Simulation summary

SnZnCa [Pnma], (001) surface, 15.9 Å film; HSE06; workfunction 2.42 eV
Nb₃Hf₂C₂N₃ [C2/m], (100) surface, 13.8 Å film; HSE06; workfunction 4.67 eV
AuSnAs [C2], (100) surface, 10.0 Å film; HISS; workfunction 5.14 eV
CaNiSi3 [I4mm], (100) surface, 8.1 Å film; r²SCAN; workfunction 4.10 eV
Sn₂PdMg₂ [I4₁/amd], (101) surface, 9.1 Å film; PBEsol; workfunction 3.83 eV
Sn₄CuAu₂ [C2/m], (110) surface, 3.9 Å film; r²SCAN; workfunction 4.37 eV
Al₃CuNi, (112̄0) surface slab, about 8 Å thick; r²SCAN; workfunction 4.32 eV
Ga₂Ti, (001) surface slab, about 12 Å thick, with In for the outermost Ga; LDA; workfunction 4.24 eV
Au₈Pd₂Y, (100) surface slab, about 7 Å thick (on the ordered crystal's own axes); HISS; workfunction 4.83 eV
Ag₂Pd₇, (101̄1) surface slab, about 11 Å thick ({311} on the underlying cubic axes), with Li for the outermost Ag; r²SCAN; workfunction 4.31 eV
ZrPtIn [F-43m], (110) surface, 11.2 Å film; r2SCAN+SOC; workfunction 4.02 eV
Rh₃GeBi₂ [Cmc2₁], (100) surface, 11.6 Å film; HSE06; workfunction 4.39 eV
Zn₂Co₅Fe [I4/mmm], (100) surface, 5.9 Å film; PBEsol; workfunction 4.93 eV
BiCs₂F₆ [Fm3̄m], (111) surface, 16.1 Å film; HSE06; workfunction 5.86 eV
Sc₃CP [Cmcm], (110) surface, 13.3 Å film; r2SCAN+D3(BJ); workfunction 3.44 eV
Sc2Pd3Al [P-3m1], (10-10) surface, 3.9 Å film; r2SCAN+D3(BJ); workfunction 3.67 eV
PdZr₂Si₂ [Immm], (100) surface, 3.8 Å film; r2SCAN+SOC; workfunction 3.70 eV
PtVB [Cmcm], (100) surface, 9.3 Å film; HSEsol; workfunction 4.81 eV
IrFe₂ [C2/m], (100) surface, 8.3 Å film; HSE06; workfunction 4.22 eV
PtIrTi [P6₃/mmc], (112̄0) surface, 8.7 Å film; vdW-DF3-opt2; workfunction 5.20 eV
PtCo₂, (001) surface slab, about 11 Å thick, with Rh for the outermost Co; LDA; workfunction 5.61 eV
NiLaSb [P6₃/mmc], (112̄0) surface, 10.9 Å film; LDA; workfunction 3.90 eV
Zn₅NiTi₂ [I4/mmm], (100) surface, 3.8 Å film; r²SCAN; workfunction 3.99 eV
BiSnAuNi [P3m1], (112̄0) surface, 6.3 Å film; HSE06; workfunction 4.48 eV